compound & symmetry & system & theory & DOS near E$_F$ (about ±0.2 eV) [states/eV per atom] \\
\hline
ZrMoP2 & Imm2 & +1% uniaxial strain along [001] & r2SCAN meta-GGA & 0.241 \\
trigonal ordered Ta$_{0.5}$Nb$_{0.5}$C & No. 156 & fixed TaNbN$_2$ cell & DFT (PBEsol) & 0.674 \\